Computed values

Na2CdPb (space group F-43m) by DFT-r2SCAN => DOS within ~0.4 eV of E$_{F}$ 0.139 states/eV per atom
Co$_{2}$IrNi (space group P3m1, trigonal) by DFT-PBE => DOS within ~0.4 eV of E$_{F}$ 1.186 states/eV per atom, DOS spin polarization near E$_{F}$ -28.67 %, largest atomic spin magnetic moment 1.724 Bohr magnetons
beta-tin Si by rVV10 => DOS within ~0.4 eV of E$_{F}$ 0.386 states/eV per atom
WCrB8 (space group C2/m) by DFT-PBE => DOS within ~0.4 eV of E$_{F}$ 0.133 states/eV per atom
FeTi (space group Pm$\bar{3}$m, cubic), Pt-for-Fe substitution, 1/16 substitution by DFT-PBEsol (remark: doubtful) => DOS within ~0.4 eV of E$_{F}$ 0.520 states/eV per atom
Si5C2Ge3 (space group Cm), neutral Ge vacancy (site 2 of 3), 30-atom cell by r²SCAN+SOC => DOS within ~0.4 eV of E$_{F}$ 0.138 states/eV per atom
BW (space group C2/c, monoclinic), neutral interstitial B, 32-atom host supercell by DFT-PBE => DOS within ~0.4 eV of E$_{F}$ 0.304 states/eV per atom
body-centered cubic Ta by DFT-PBE => DOS within ~0.4 eV of E$_{F}$ 1.297 states/eV per atom
Se (space group Pm$\bar{3}$m, cubic), S on a lattice site, 1/64 substitution by optB88-vdW => DOS within ~0.4 eV of E$_{F}$ 0.515 states/eV per atom
rock salt HfN by PW91 => DOS within ~0.4 eV of E$_{F}$ 0.316 states/eV per atom
ordered Si$_{0.5}$Ge$_{0.4}$Sn$_{0.1}$ (space group R3m, rhombohedral) by DFT-r2SCAN => DOS within ~0.4 eV of E$_{F}$ 0.075 states/eV per atom
C$_{3}$N$_{3}$NbTi$_{5}$ (space group Cm, monoclinic) by DFT-PBEsol => DOS within ~0.4 eV of E$_{F}$ 0.325 states/eV per atom
211 MAX phase AlCTi$_{2}$ by AM05 => DOS within ~0.4 eV of E$_{F}$ 0.384 states/eV per atom
TaSi2C3 (space group P3m1), Cr substituting for Ta (site 2 of 2), 1 in 8 by DFT-PBEsol => DOS within ~0.4 eV of E$_{F}$ 0.189 states/eV per atom, DOS spin polarization near E$_{F}$ -6.76 %, net spin magnetisation per cell 2.066 Bohr magnetons
Ta3Nb2C5 (space group R-3m) by DFT-PBE => DOS within ~0.4 eV of E$_{F}$ 0.346 states/eV per atom
CSi3 (space group P-4m2), neutral Si-on-C antisite, 32-atom cell by GFN1-xTB (tight binding) => DOS within ~0.4 eV of E$_{F}$ 0.104 states/eV per atom
AgIr (space group P4/mmm, tetragonal) by DFT (LDA) => DOS within ~0.4 eV of E$_{F}$ 1.337 states/eV per atom
GePb (space group F$\bar{4}$3m, cubic), Al-for-Pb substitution, 25% Al doping by TPSS => DOS within ~0.4 eV of E$_{F}$ 0.305 states/eV per atom
Ir5Co3Al8 (space group Amm2), Pd substituting for Ir (site 2 of 5), 20% Pd by DFT-r2SCAN => DOS within ~0.4 eV of E$_{F}$ 0.342 states/eV per atom
AgAl$_{3}$La (space group I4mm, tetragonal) by DFT-r2SCAN => DOS within ~0.4 eV of E$_{F}$ 0.281 states/eV per atom
Al$_{5}$Cu$_{3}$Ni$_{2}$ (space group Cm, monoclinic), Co-for-Ni substitution (12-fold site), 25% Co doping by optB88-vdW => DOS within ~0.4 eV of E$_{F}$ 0.321 states/eV per atom
Co2NiSi6 (space group P-3m1), Fe substituting for Co, 25% Fe by RPBE => DOS within ~0.4 eV of E$_{F}$ 0.321 states/eV per atom
Ca$_{2}$Ge$_{3}$H$_{2}$Zn (space group Pm, monoclinic) by DFT-PBEsol => DOS within ~0.4 eV of E$_{F}$ 0.062 states/eV per atom
HfNb$_{2}$S$_{8}$Sn (space group P3m1, trigonal) by rev-vdW-DF2 => DOS within ~0.4 eV of E$_{F}$ 0.330 states/eV per atom